Calculated properties

## half-Heusler LiInSn, r2SCAN-relaxed structure
LAK results
remark: its Fermi surface is small, so slight doping could change this greatly
vF (Fermi-surface average): 4.52 ×10⁵ m/s

## antiperovskite Sc₃InC, r2SCAN-relaxed structure
r²SCAN results
remark: its Fermi surface is small, so slight doping could change this greatly
vF (Fermi-surface average): 2.54 ×10⁵ m/s

## PtSn4-type IrSn₄, r2SCAN-optimized geometry with lattice parameters c < a < b
LAK results
vF (Fermi-surface average): 8.11 ×10⁵ m/s

## TiReSi (space group P-62m), r2SCAN-relaxed structure
GGA-PBEsol results
vF (Fermi-surface average): 3.58 ×10⁵ m/s